Calculated properties

PBEsol ΔSCF on r2SCAN+rVV10 geometries run on clean Cu(100) surface, surface Cu atom (bonded to 8 Cu, and to 2 C of the adsorbate; 0.1 Å above the adsorbate-free surface's top heavy atom) beside intact adsorbed acetylacetone (enol), adsorbed at a surface density of 0.99 × 10¹⁴ per cm² (remark: its lab check passed, but had no case like this) finished: core-level Cu 2p3/2 binding energy (from the Fermi level, calibrated to one measured line) = 932.68 eV, core-level Cu 2p3/2 binding-energy shift (relative to the substrate's own line) = -0.13 eV